Computed values

Within DFT (r2SCAN), Ac2MgSi3O10 (P-1) is found to have an atomic volume of 12 Å3/atom.